[r2SCAN-D4/SMD//B3LYP-D4] aqueous silicon–hydrogen bond oxidation in the SiH(SiH₃)₂–H cluster model of Si with HO₂⁻ as the oxidant, 6 additional explicit water molecules, 1 M etchant, stepwise oxidation (remark: this method missed its lab check): Gibbs energy barrier at 25 °C (largest rise from the reactants or any minimum reached first) = 46.8 kJ/mol, log10 of the Eyring rate per bond in s⁻¹ (25 °C, 1 mol/L of etchant) = 4.6
[r2SCAN-D4/SMD//B3LYP-D4] aqueous Ti-O scission with H₂SO₄ as the etching species (Ti(OH)₃-OTi(OH)₃ cluster for TiO₂), reactants plus 3 explicit H2O, preformed etchant complex conc. 1 M, incoming group attaches to the metal first (remark: this method missed its lab check; the metal has fewer neighbors than in many solids, so may react far more easily than its film; the metal may hold too few waters; ωB97M-V's barriers on metals are below measured ones; forms with a further bridge, which can be much lower, were left out): Gibbs energy barrier at 25 °C (largest rise from the reactants or any minimum reached first) = 36.5 kJ/mol, log10 of the Eyring rate per bond in s⁻¹ (25 °C, 1 mol/L of preassociated etchant) = 6.4
[r2SCAN-D4/SMD//B3LYP-D4] Si–N bond cleavage by aqueous H₂PO₄⁻ in the silicon nitride cluster model Si(NH₂)(OH)₂-NH₂, 3 additional explicit water molecules, 1 M etchant, associative pathway, not the lowest path found (remark: this method missed its lab check; ωB97M-V's Si-N barriers are far below those from measured etch rates): Gibbs energy barrier at 25 °C (largest rise from the reactants or any minimum reached first) = 21.3 kJ/mol
[PBE0-D3(BJ)/SMD//B3LYP-D4] aqueous Si-O scission with HF as the etching species (Si(OH)F₂-OSiH₃ cluster for SiO₂), no added explicit water, 1 mol L⁻¹ etchant, alternative associative mechanism to the lowest-lying path found (remark: this method missed its lab check): Gibbs energy barrier at 25 °C (largest rise from the reactants or any minimum reached first) = 99.7 kJ/mol
[PBE0-D3(BJ)/SMD//B3LYP-D4] the aqueous cleavage of the Mo-O bond of MoO2(OH)-OMoO2OH (a cluster model of MoO3) by water, 3 further explicit waters, in pure water, hydrolysis (remark: this method missed its lab check; the metal has fewer neighbors than in many solids, so may react far more easily than its film; the metal may hold too few waters; ωB97M-V's barriers on metals are below measured ones; forms with a further bridge, which can be much lower, were left out): Gibbs energy barrier at 25 °C (largest rise from the reactants or any minimum reached first) = 26.7 kJ/mol, log10 of the Eyring rate per bond in s⁻¹ (25 °C, in pure water) = 8.1
[PBE0-D3(BJ)/SMD//B3LYP-D4] cleavage of the Sn–O bond by aqueous HF₂⁻ in the Sn(OH)₃-OSn(OH)₃ cluster model of SnO₂, 4 additional explicit water molecules, 1 M etchant, alternative to the lowest pathway found, incoming group binds to the metal first (remark: this method missed its lab check; the metal has fewer neighbors than in many solids, so may react far more easily than its film; the metal may hold too few waters; ωB97M-V's barriers on metals are below measured ones; forms with a further bridge, which can be much lower, were left out): Gibbs energy barrier at 25 °C (largest rise from the reactants or any minimum reached first) = 56.8 kJ/mol
[r2SCAN-D4/SMD//B3LYP-D4] splitting of the silicon–chlorine bond of Si(SiH₃)₃–Cl (a cluster mimicking silicon etched with a halogen) by HF₂⁻ in water, associative attack at 1 molar etchant, with 4 more water molecules included explicitly (remark: this method missed its lab check; rough, as its top isn't a saddle): Gibbs energy barrier at 25 °C (largest rise from the reactants or any minimum reached first) = 25.8 kJ/mol, log10 of the Eyring rate per bond in s⁻¹ (25 °C, 1 mol/L of etchant) = 8.3
[LC-ωPBE-D3(BJ)/SMD//B3LYP-D4] aqueous cleavage of the Si-O bond of SiF-O at a corner of the prism Si6O9, on the edge between its two triangles, whose other corners bear H (a cluster model of SiO2) by acid hydrolysis with H3O⁺, associative attack at 1 molar etchant, with 3 more water molecules included explicitly (remark: this method missed its lab check; a structure keeps a stray imaginary mode; probably too high, as the hydronium must stay beside the bond): Gibbs energy barrier at 25 °C (largest rise from the reactants or any minimum reached first) = 105.1 kJ/mol, log10 of the Eyring rate per bond in s⁻¹ (25 °C, 1 mol/L of etchant) = -5.6
[r2SCAN-D4/SMD//B3LYP-D4] aqueous-phase reaction of OH⁻ with SiF₃-Si(OH)₃ (Si cluster model) that breaks the Si-Si bond, associative attack at 1 molar etchant, with 3 more water molecules included explicitly (remark: this method missed its lab check): Gibbs energy barrier at 25 °C (largest rise from the reactants or any minimum reached first) = 95.6 kJ/mol, log10 of the Eyring rate per bond in s⁻¹ (25 °C, 1 mol/L of etchant) = -3.9
[LC-ωPBE-D3(BJ)/SMD//B3LYP-D4] aqueous Ga-O scission with HCl as the etching species (GaCl₂(H₂O)-OGa(OH)₂(H₂O) cluster for Ga₂O₃), reactants plus 3 explicit H2O, preformed etchant complex conc. 1 M, incoming group attaches to the metal first (remark: this method missed its lab check; the metal has fewer neighbors than in many solids, so may react far more easily than its film; the metal may hold too few waters; ωB97M-V's barriers on metals are below measured ones; forms with a further bridge, which can be much lower, were left out): Gibbs energy barrier at 25 °C (largest rise from the reactants or any minimum reached first) = 38.8 kJ/mol, log10 of the Eyring rate per bond in s⁻¹ (25 °C, 1 mol/L of preassociated etchant) = 6.0
[PBE0-D3(BJ)/SMD//B3LYP-D4] aqueous-phase hydrolysis of the Si-O linkage by H₃O⁺ in the Si(OH)F₂-OSiH₃ cluster representing SiO₂, microsolvated with 1 extra H2O, 1 mol·L⁻¹ etchant, associative (via adduct) (remark: this method missed its lab check; with so few waters the barrier may be far off): Gibbs energy barrier at 25 °C (largest rise from the reactants or any minimum reached first) = 106.3 kJ/mol, log10 of the Eyring rate per bond in s⁻¹ (25 °C, 1 mol/L of etchant) = -5.8
[LC-ωPBE-D3(BJ)/SMD//B3LYP-D4] the aqueous cleavage of the Mo-O bond of MoO2(OH)-OMoO2OH (a cluster model of MoO3) by Cl⁻, 3 further explicit waters, etchant at 1 mol/L, an alternative to the lowest path found, a path on which the metal first binds the new group (remark: this method missed its lab check; the metal has fewer neighbors than in many solids, so may react far more easily than its film; the metal may hold too few waters; ωB97M-V's barriers on metals are below measured ones; forms with a further bridge, which can be much lower, were left out): Gibbs energy barrier at 25 °C (largest rise from the reactants or any minimum reached first) = 47.9 kJ/mol
[ωB97M-V/SMD//B3LYP-D4] Ge-Si bond breaking by H2O, with assistance from NH₃, in the water-solvated GeH(SiH₃)₂-SiH₃ cluster model of SiGe, reactants plus 3 explicit H2O, etchant conc. 1 M, direct non-adduct route (remark: this method missed its lab check; ωB97M-V's barriers for Ge and SiGe are far above those from measured etch rates): Gibbs energy barrier at 25 °C (largest rise from the reactants or any minimum reached first) = 178.2 kJ/mol, log10 of the Eyring rate per bond in s⁻¹ (25 °C, 1 mol/L of etchant) = -18.4, log10 of the second-order Eyring rate constant per bond in L mol⁻¹ s⁻¹ (25 °C, dilute limit) = -18.4
[r2SCAN-D4/SMD//B3LYP-D4] cleavage of the Hf–O bond by aqueous OH⁻ in the Hf(OH)F₂-OHf(OH)₃ cluster model of HfO₂, 3 additional explicit water molecules, 1 M etchant, hydrolysis (remark: this method missed its lab check; the metal has fewer neighbors than in many solids, so may react far more easily than its film; the metal may hold too few waters; ωB97M-V's barriers on metals are below measured ones; forms with a further bridge, which can be much lower, were left out): Gibbs energy barrier at 25 °C (largest rise from the reactants or any minimum reached first) = 59.9 kJ/mol, log10 of the Eyring rate per bond in s⁻¹ (25 °C, 1 mol/L of etchant) = 2.3
[ωB97M-V/SMD//B3LYP-D4] H₂PO₄⁻ attack on Si(OH)₂F-OH in aqueous solution with Si–O bond cleavage, associative attack at 1 molar etchant, with 3 more water molecules included explicitly (remark: this method missed its lab check): Gibbs energy barrier at 25 °C (largest rise from the reactants or any minimum reached first) = 31.7 kJ/mol, log10 of the Eyring rate per bond in s⁻¹ (25 °C, 1 mol/L of etchant) = 7.2, log10 of the second-order Eyring rate constant per bond in L mol⁻¹ s⁻¹ (25 °C, dilute limit) = 7.5
[r2SCAN-D4/SMD//B3LYP-D4] Si-H oxidation in Si(SiH₃)₂(OH)-H by H₂O₂ with F⁻ in water (Si cluster model), 3 more explicit waters, c(etchant) = 1 mol/L, etchant preassembled, oxidation in multiple steps (remark: this method missed its lab check): Gibbs energy barrier at 25 °C (largest rise from the reactants or any minimum reached first) = 48.4 kJ/mol, log10 of the Eyring rate per bond in s⁻¹ (25 °C, 1 mol/L of preassociated etchant) = 4.3
[DLPNO-CCSD(T)/CBS//B3LYP-D4 plus ωB97M-V/SMD solvation] aqueous cleavage of the Si-H bond of SiH2(NH2)-H (a cluster model of hydrogen-rich nitride or polysilazane) by water, associative reaction in pure water with 3 more waters included explicitly (remark: this method missed its lab check; probably overstates the barrier, as another protonated group would leave first): Gibbs energy barrier at 25 °C (largest rise from the reactants or any minimum reached first) = 109.5 kJ/mol, log10 of the Eyring rate per bond in s⁻¹ (25 °C, in pure water) = -6.4
[ωB97M-V/SMD//B3LYP-D4] the aqueous oxidation of the Si-As bond of SiH2(OH)-AsH2 (a cluster model of arsenic-doped silicon) by peracetic acid, 3 further explicit waters, etchant at 1 mol/L, an alternative to the lowest path found, multistep oxidation (remark: this method missed its lab check): Gibbs energy barrier at 25 °C (largest rise from the reactants or any minimum reached first) = 96.1 kJ/mol
[r2SCAN-D4/SMD//B3LYP-D4] the aqueous cleavage of the Hf-O bond of HfF3-OSi(OH)3 (a cluster model of a silicate of Hf) by HF with H3O⁺, 3 further explicit waters, etchant at 1 mol/L, its parts already together, a path on which the metal first binds the new group (remark: this method missed its lab check; B3LYP-D4 and ωB97M-V disagree, so the saddle may be misplaced; the metal has fewer neighbors than in many solids, so may react far more easily than its film; the metal may hold too few waters; ωB97M-V's barriers on metals are below measured ones; forms with a further bridge, which can be much lower, were left out): Gibbs energy barrier at 25 °C (largest rise from the reactants or any minimum reached first) = 32.7 kJ/mol, log10 of the Eyring rate per bond in s⁻¹ (25 °C, 1 mol/L of preassociated etchant) = 7.1
[PBE0-D3(BJ)/SMD//B3LYP-D4] the aqueous oxidation of the Ge-Si bond of Ge(SiH3)(OH)2-SiH3 (a cluster model of SiGe) by H2O2 with NH3, 3 further explicit waters, etchant at 1 mol/L, its parts already together, multistep oxidation (remark: this method missed its lab check; ωB97M-V's barriers for Ge and SiGe are far above those from measured etch rates): Gibbs energy barrier at 25 °C (largest rise from the reactants or any minimum reached first) = 52.5 kJ/mol, log10 of the Eyring rate per bond in s⁻¹ (25 °C, 1 mol/L of preassociated etchant) = 3.6
[ωB97M-V/C-PCM//B3LYP-D4] aqueous In-O scission with H₂SO₄ as the etching species (In(OH)₂(H₂O)-OIn(OH)₂(H₂O) cluster for In₂O₃), reactants plus 3 explicit H2O, preformed etchant complex conc. 1 M, incoming group attaches to the metal first (remark: this method missed its lab check; the metal has fewer neighbors than in many solids, so may react far more easily than its film; the metal may hold too few waters; ωB97M-V's barriers on metals are below measured ones; forms with a further bridge, which can be much lower, were left out): Gibbs energy barrier at 25 °C (largest rise from the reactants or any minimum reached first) = 50.9 kJ/mol, log10 of the Eyring rate per bond in s⁻¹ (25 °C, 1 mol/L of preassociated etchant) = 3.9
[LC-ωPBE-D3(BJ)/SMD//B3LYP-D4] H₂SO₄-assisted hydrolysis of the Si–O bond in Si(OH)₃-OH in water, with 3 extra water molecules treated explicitly, 1 mol L⁻¹ preassembled etchant, via an associative pathway (remark: this method missed its lab check): Gibbs energy barrier at 25 °C (largest rise from the reactants or any minimum reached first) = 66.4 kJ/mol, log10 of the Eyring rate per bond in s⁻¹ (25 °C, 1 mol/L of preassociated etchant) = 1.2
[ωB97M-V/C-PCM//B3LYP-D4] the aqueous cleavage of the Hf-O bond of Hf(OH)3-OHf(OH)3 (a cluster model of HfO2) by H3PO4, 2 further explicit waters, etchant at 1 mol/L, an alternative to the lowest path found, a path on which the metal first binds the new group (remark: this method missed its lab check; the metal has fewer neighbors than in many solids, so may react far more easily than its film; the metal may hold too few waters; ωB97M-V's barriers on metals are below measured ones; forms with a further bridge, which can be much lower, were left out): Gibbs energy barrier at 25 °C (largest rise from the reactants or any minimum reached first) = 56.0 kJ/mol
[ωB97M-V/C-PCM//B3LYP-D4] aqueous Sn-O scission with HF as the etching species (Sn(OH)₂F-OSn(OH)₃ cluster for SnO₂), extra explicit waters: 3, etchant: 1 M, path: new group binds to the metal first (remark: this method missed its lab check; the metal has fewer neighbors than in many solids, so may react far more easily than its film; the metal may hold too few waters; ωB97M-V's barriers on metals are below measured ones; forms with a further bridge, which can be much lower, were left out): Gibbs energy barrier at 25 °C (largest rise from the reactants or any minimum reached first) = 56.8 kJ/mol, log10 of the Eyring rate per bond in s⁻¹ (25 °C, 1 mol/L of etchant) = 2.8